{"formula": "AlCu₂Sc", "sg": "Fm-3m", "xc": "r2SCAN", "mean atomic volume [Å^3/atom]": 14.6}
{"formula": "Sc₂MnGeO₆", "sg": "R3", "xc": "r2SCAN+U", "K_0 [GPa]": 190}